Calculated properties

H/Si(111) (initially one H atop each surface Si) with 2.6 × 10¹⁴ cm⁻² of added HF, recoil ejection of Si2HF3 from the surface, kick along the outward normal to the group Si2HF3 as a whole, which has 2 Si-Si bonds to the surface and whose Si lies 2.96 Å below the highest atom, 1.15 nm² cell at 0 K by r2SCAN meta-GGA (remark: Bader's method divides the host's own bonds unreliably) → Bader charge of the kicked Si (before the kick) 0.86 e, mean Bader charge of the Si bonded to it (before the kick) -0.04 e